Within r2SCAN meta-GGA, Al5P3As2 (I-4m2, no. 119) is found to have a formation energy of -0.70 eV/atom. Within rev-vdW-DF2+SOC, Ba2OsBiO6 (R-3, no. 148) (remark: not the ground state) is found to have a magnetic moment of 0.26 μB/atom. B2NP (Pmc21) (-1.2% biaxial strain in the (100) plane) was studied in r2SCAN meta-GGA, where its volume equals 8.5 Å³/atom. Within SOGGA, CuIrGeS4 (Imma, no. 74) is found to have an electron effective mass of 0.39 m_e.